At the r2SCAN level, intermetallic Ir2Ga [No. 51] shows a net spin moment of 0.0 μB/atom.
According to r2SCAN, tungsten technetium silicide (WTc2Si) [No. 225] has a net spin moment of 0.0 μB/atom.
According to r2SCAN, neodymium samarium tantalum oxide (NdSm2Ta3O12) [No. 15] (remark: 4f moments left out) has a net spin moment of 0.0 μB/atom.
At the r2SCAN+rVV10 level, rubidium copper oxide (Rb5CuO3) [No. 71] shows a net spin moment of 0.0 μB/atom.